DFT results

With r2SCAN meta-GGA, we obtain for Pd2InAl in P21 an Al quadrupolar coupling magnitude of 7.93 MHz and a highest Al NQR frequency of 2.34 MHz. Calculations on KV(HPO3)2 in Cmc21 with r²SCAN+U yield a V quadrupolar coupling magnitude of 8.80 MHz and a highest V NQR frequency of 1.70 MHz. Calculations on C12H7F4I2NO in P-1 with r²SCAN+rVV10 yield a N quadrupolar coupling magnitude of 1.94 MHz and a highest N NQR frequency of 1.54 MHz. With r²SCAN+U+rVV10, we obtain for CsZnFe2Cl8 in C2/m, #12 a Zn quadrupolar coupling magnitude of 5.26 MHz, a highest Zn NQR frequency of 1.53 MHz, an EFG tensor eigenvalue Vzz for Fe of 10.4 ×10²¹ V/m² and an EFG asymmetry parameter η at the Fe site of 0.35.